Computed values

Crystal  Symmetry  System  Method  Remark  Result
Hg2Zn3Te5  R3m  -  WC  -  volume per atom 31.3 Å^3/atom
Cs3RbGa4H4  Pm  -  GGA-PBEsol  -  N(E) within ~0.4 eV of EF 0.246 states/eV per atom
Ba3In2O5Se  P4/mmm  -  SevenNet-0 (machine-learned potential)  -  volume per atom 19.9 Å^3/atom
Pb3SnTe4  C2/m  -1% biaxial strain in the (001) plane  r²SCAN  doubtful  effective mass of electrons 0.14 m_0